According to r²SCAN, a Ga atom (bonded to 5 O; 3.92 Å from the defect) at an O vacancy holding two H (charge +2; as one H on metal and a hydroxyl; the missing O was bonded to 3 In and 1 Ga; nearest metals Ga at 1.9 Å, In at 2.3 Å, In at 2.4 Å, In at 2.6 Å and In at 3.5 Å) in InGaZnO₄ (amorphous, low density, 5.53 g/cm³) (remark: such values missed their lab check; a learned potential made the glass; includes a lasting rearrangement of the glass) has a gallium-71 quadrupolar coupling C_Q of 14.8 MHz and a quadrupolar asymmetry parameter ηQ of 0.15.